With TASK, we obtain for SrPdBr6 in R-3 an effective mass of electrons of 2.35 m_0. Calculations on C10H14O4Pt in P-1 (+0.5% biaxial strain in the (001) plane) with r2SCAN+rVV10 yield a longest Pt–X distance (X = first-shell neighbor) of 1.987 Å and a lattice strain Δd/d_0 of the (001) planes of -0.329 %. With MACE-MPA-0 (machine-learned potential), we obtain for cubic strontium nickelate a V/N of 11.8 Å^3/atom. Calculations on Hf4Si2CN in P-3m1 with r2SCAN yield a DOS within ~0.2 eV of E_F of 0.331 states/eV per atom, a G_H of 111.3 GPa, an E_Hill of 276.8 GPa, an elastic modulus C11 of 292.0 GPa, an elastic modulus C12 of 95.43 GPa and an elastic modulus C13 of 131.0 GPa.